Calculated properties

r²SCAN gives a Ge dangling bond with O_3 back-bonding and an added Br, near the GeO2-on-Ge(001) interface (within non-crystalline GeO2, 3.6 Å from interface no. 2) (remark: one site in one model; a nearby site is lower; a lower state of another sort isn't counted; the site was built around H, so may be tight; a lower structure may be missing; not checked against measurements) an energy of passivation with Br2 molecules as the source or sink of atoms (E_F midway between the Ge VBM and CBM, negative if exothermic) of -1.61 eV and a passivation energy with HBr, releasing 1/2 H2 (negative if exothermic, Fermi level at Ge midgap) of -1.08 eV.